Calculated properties

Q: What does r2SCAN meta-GGA give for magnesium cadmium telluride (Mg<sub>2</sub>CdTe<sub>3</sub>) in Cc?
A: The magnetic moment is 0.00 μB per atom.

Q: What does r2SCAN+rVV10 give for the (112) surface of CdIn4Sb4S in I-4?
A: The E<sub>surf</sub> is 0.56 J/m^2.

Task: estimate the r2SCAN meta-GGA result for lanthanum nickel silicide (LaNiSi<sub>2</sub>) in Cmcm.
Answer: average volume per atom 18.0 Å³/atom

Q: What does HSE06 hybrid DFT give for Cu<sub>2</sub>ZnGeTe<sub>2</sub>S<sub>2</sub> in C2?
A: The electron complexity factor (HSE06) is 1.1, the smallest principal electron effective mass (HSE06) is 0.21 m_e, the HSE06 conduction-band effective mass in the heavy-mass direction is 0.27 m_e, the min[E<sub>CB2</sub>(k) − E<sub>CB1</sub>(k)] for k near the CBM (HSE06) is 1.21 eV, the assured N<sub>v</sub>*K* for electrons (HSE06) is 0.8 and the assured electron density-of-states effective mass (HSE06) is 0.16 m_e.

Task: estimate the HSE06 hybrid DFT result for sodium cadmium tin oxide (Na<sub>2</sub>CdSn<sub>3</sub>O<sub>8</sub>) in R-3m.
Answer: κ<sub>ph</sub> at 300 K along the most thermally conductive direction, from the BTE at the HSE06 level 12.05 W/(m·K)

Q: What does r2SCAN meta-GGA give for A15 Mo<sub>3</sub>Ge(310) surface?
A: The vacuum work function is 4.35 eV.

Task: estimate the r2SCAN meta-GGA result for SrCa(CO<sub>3</sub>)<sub>2</sub> in Pmc2<sub>1</sub>.
Answer: density 3.34 g/cm3, E<sub>hull</sub> (compound itself excluded from the hull) 3 meV per atom and atomization energy per atom 6.04 eV atom⁻¹

Task: estimate the r2SCAN meta-GGA result for the (110) facet of nickel gallium germanide (NiGaGe) in F-43m (spin-restricted).
Answer: vacuum work function 4.75 eV